polar orthorhombic HfO₂ (space group 29) with cation-site Sc at 12.5% and compensating O vacancies on 3.12% of the O sublattice, (111) film at +2% biaxial strain, one quasi-random Hf28Sc4O62 cell
functional: r²SCAN+rVV10
average Bader charge per Sc atom: 2.13 e
average Bader charge per Hf atom: 2.72 e
average Bader charge per O atom: -1.37 e